r2SCAN meta-GGA predicts that tetragonal LiPN2 (P4_12_12, No. 92) has a ρ_calc of 2.92 g cm⁻³, a signed distance to the hull of all other phases (positive above) of 19 meV atom⁻¹ and a crystal binding energy relative to isolated atoms of 4.58 eV atom⁻¹. r2SCAN meta-GGA gives monoclinic Rb3K(BF4)4 (Pm, No. 6) a ΔE_f of -3.3 eV atom⁻¹. r2SCAN+DMFT at 600 K with a fixed double counting, paramagnetic predicts that cubic W7Mo (Im-3m, No. 229) has a PM-state E_gap (DMFT) of 0.0 eV, a DMFT mass enhancement of 1.01, an instantaneous local moment (DFT+DMFT) of 1.69 μ_B and a long-lived local magnetic moment (DMFT) of 0.00 μ_B. r2SCAN+rVV10 gives MgZrAs2Se6 (C2/m) a total magnetic moment per atom of 0.0 μB per atom. r2SCAN+rVV10 predicts that tetragonal Mn5PtAs2 (I4/mcm, No. 140) has an average volume per atom of 16 Å³ per atom. r2SCAN meta-GGA predicts that monoclinic Al4TaNb3O16 (P2, No. 3) has a ρ_calc of 5.90 g cm⁻³, a signed distance to the hull of all other phases (positive above) of 75 meV atom⁻¹ and a crystal binding energy relative to isolated atoms of 6.67 eV atom⁻¹. r2SCAN meta-GGA predicts that hexagonal TaMoMnFe3 (P6_3mc, No. 186) has an average volume per atom of 13 Å³ per atom. r2SCAN+U predicts that monoclinic CaFeScO4 (P2_1/m, No. 11) has a ΔE_f of -3.0 eV atom⁻¹. r2SCAN meta-GGA gives Sc4MgSi2 (P4/nmm) a ρ_calc of 2.97 g cm⁻³, a signed distance to the hull of all other phases (positive above) of 179 meV atom⁻¹, a crystal binding energy relative to isolated atoms of 4.33 eV atom⁻¹ and a N(E_F) of 0.57 per eV per atom. r2SCAN meta-GGA gives GdV (P-3m1) a ΔE_f of 0.1 eV atom⁻¹. r2SCAN+rVV10 gives orthorhombic Sr4Ca2PbSnO2 (Cmmm, No. 65) a total magnetic moment per atom of 0.0 μB per atom. r2SCAN meta-GGA gives tetragonal Hf3V2C2 (I4/mmm, No. 139) an average volume per atom of 15 Å³ per atom. r2SCAN+rVV10 gives triclinic InZr3N5 (P-1, No. 2) a ΔE_f of -1.4 eV atom⁻¹. r2SCAN+DMFT at 600 K, paramagnetic gives Be2V(PO4)2 (P21/c) a largest equal-time local moment along one axis in DMFT of 3.02 μ_B, a largest PM-state long-lived site magnetic moment along one axis calculated with DMFT of 3.00 μ_B and a paramagnetic DFT+DMFT gap of 4.9 eV. r2SCAN meta-GGA predicts that monoclinic LiMnOs3 (C2/m, No. 12) has a ΔE_f of 0.0 eV atom⁻¹. r2SCAN meta-GGA gives orthorhombic Mn2Cu (001) (Immm, No. 71) a surface energy per unit area of 2.0 J/m2. r2SCAN meta-GGA gives monoclinic Fe2BP (P2_1, No. 4) an elastic shear modulus of 117 GPa and a Young's modulus of elasticity of 292 GPa. r2SCAN meta-GGA predicts that orthorhombic BaSrYCu4O8 (Amm2, No. 38) has an average volume per atom of 13 Å³ per atom. r2SCAN meta-GGA predicts that cubic Ti2ReCo (Fm-3m, No. 225) has a largest local moment of 1.10 μ_B, a saturation magnetization of 0.00 T, a Fermi-level spin polarization magnitude of 0.00 % and an energy advantage of parallel spin alignment over the best alternative arrangement of -26 meV per magnetic atom. r2SCAN meta-GGA gives orthorhombic CaCrO3 (Pnma, No. 62) a saturation magnetization of 0.00 T and an energy advantage of parallel spin alignment over the best alternative arrangement of -25 meV per magnetic atom. r2SCAN meta-GGA predicts that B2S (P-3m1) has a ΔE_f of 0.1 eV atom⁻¹. r2SCAN+rVV10 gives La2GeTe4 (Cc) an average volume per atom of 32 Å³ per atom. HSE06 hybrid DFT gives tetragonal Sr2NbMoO6 (P4/mcc, No. 124) a computed smallest direct gap of 1.33 eV. r2SCAN meta-GGA gives cubic VWCr2 (F-43m, No. 216) a ΔE_f of 0.1 eV atom⁻¹.